DFT results

| Compound | Space group | Theory | Volume per atom [Å³ per atom] |
|---|---|---|---|
| YPd6Sb | P4/mmm, No. 123 | r²SCAN+SOC | 16.7 |
| ScAgSSe | R3m, No. 160 | DFT (r2SCAN) | 22.4 |